[r2SCAN+rVV10] Bi3CsSe5 (Pnma): shear modulus = 16 GPa, Young's modulus = 40 GPa